DFT results

[r²SCAN] In₄NiCoSc₂ (Amm2, orthorhombic): Co–In nearest-neighbor distance = 2.62 Å, Ni–In nearest-neighbor distance = 2.62 Å, Sc–Ni nearest-neighbor distance = 2.81 Å, Sc–Co nearest-neighbor distance = 2.87 Å
[r²SCAN] Ga₂InSr₂ (C2/m, monoclinic): minimum Ga–Ga interatomic distance = 2.65 Å, In–Ga nearest-neighbor distance = 2.84 Å, Sr–Ga nearest-neighbor distance = 3.30 Å